Simulation summary

r2SCAN+rVV10 run on BaCuSb₂ in P4/nmm finished: ΔEf = -0.63 eV atom⁻¹
r2SCAN run on KSr₄(BO₃)₃ in Ama2 finished: average Bader volume of K = 18.6 Å³, average Bader volume of Sr = 15.9 Å³, average Bader volume of B = 1.7 Å³, average Bader volume of O = 15.6 Å³
r2SCAN run on Cs₂KTlF₆ in Fm3̄m finished: ratio of bulk modulus to shear modulus = 2.22, longitudinal sound velocity vL = 3.37 km s⁻¹, sound velocity vT (shear mode) = 1.79 km s⁻¹, mean sound velocity vm = 2.00 km s⁻¹, ΘD = 217 K, minimum phonon thermal conductivity = 0.51 W m⁻¹ K⁻¹
r2SCAN run on Ca₂RuCu₃Ge₄ in P4̄m2 finished: average Ca Bader charge = 1.41 e, average Ru Bader charge = -0.55 e, average Cu Bader charge = -0.27 e, average Ge Bader charge = -0.36 e
r2SCAN run on Ti4Ir5Zn in P4/mmm finished: total DOS at the Fermi energy calculated with SOC = 0.64 per eV per atom, atomisation energy per atom including spin-orbit effects = 6.04 eV atom⁻¹
r2SCAN run on Ba₆RhPd in P3̄1c finished: Ba 5d partial density of states at the Fermi level per eV per Ba atom = 0.62, Rh 4d partial density of states at the Fermi level per eV per Rh atom = 0.11, Pd 4d partial density of states at the Fermi level per eV per Pd atom = 0.040
r2SCAN run on LaFe₂GeC in Cmcm finished: computed bandgap energy = 0.00 eV
r2SCAN run on Ti₆IrBi₂ in P6̄2m finished: Ti 3d partial density of states at the Fermi level per eV per Ti atom = 0.53, Ir 5d partial density of states at the Fermi level per eV per Ir atom = 0.16, Bi 6s partial density of states at the Fermi level per eV per Bi atom = 0.003, Bi 6p partial density of states at the Fermi level per eV per Bi atom = 0.038
r2SCAN+rVV10 run on C4H5CoN9 in P21/c finished: computed bandgap energy = 1.46 eV
r2SCAN+rVV10 run on BaAu₂SnSe₃S in P1 finished: minimum gold–sulfur bond distance d_min = 2.33 angstrom, minimum tin–sulfur bond distance d_min = 2.43 angstrom, minimum gold–selenium bond distance d_min = 2.44 angstrom, minimum barium–sulfur bond distance d_min = 3.33 angstrom
r2SCAN run on Er2Ti2O5S2 in I4/mmm finished: Er 5d PDOS per atom integrated over occupied states = 1.5, occupied Er 5d band centre relative to the VBM = -3.79 eV, Ti 3d PDOS per atom integrated over occupied states = 2.0, occupied Ti 3d band centre relative to the VBM = -5.09 eV, O 2p PDOS per atom integrated over occupied states = 4.9, occupied O 2p band centre relative to the VBM = -4.27 eV
r2SCAN+U+rVV10 run on RbCrVI6 in P312 finished: magnetic Curie temperature = 53 K, MFA critical temperature Tc = 136 K, Weiss constant θ = 136 K, bandwidth of the spin-wave dispersion = 43 meV